Calculated properties

hexagonal gallium nitride GaN in P63mc, H substituting for N at a c-type threading screw dislocation (TSD), Burgers vector b = [0001], ξ ∥ [0001], most stable core structure found, defect spacing of 10.4 Å along the dislocation line by DFT (r2SCAN) → nearest-neighbor distance of H at the dislocation core, charge state +1 1.02 Å, Löwdin Q(H), core site, charge state +1 0.28 e, Hirshfeld-projected atomic moment of hydrogen at the dislocation core for defect charge +1 0.01 μ_B, core-centre distance of the minimum-energy site, charge +1 0.7 Å, excess Voronoi volume of its most stable site in the clean dislocation core, for charge state +1 -3.9 %
cubic Ge in Fd-3m, H on an interstitial site at the 90° Lomer dislocation, Burgers vector 1/2⟨110⟩, line along ⟨110⟩, glide plane (001), core structure: 5/7 ring, one defect per 16.1 Å of line by DFT (r2SCAN) (remark: the crystal between the cell's cores is strongly sheared) → nearest-neighbor distance of H at the dislocation core, charge state 0 1.76 Å, Löwdin Q(H), core site, charge state 0 -0.04 e, Hirshfeld-projected atomic moment of hydrogen at the dislocation core for defect charge 0 0.02 μ_B, core-centre distance of the minimum-energy site, charge 0 2.4 Å, excess Voronoi volume of its most stable site in the clean dislocation core, for charge state 0 10.9 %